Simulation summary

Calculations on K₄CdBi₂ (R3̄m) with PBEsol yield a K_0 of 12 GPa.

With PBEsol, we obtain for CdHgZnS₃ (P3m1) a K_0 of 65 GPa.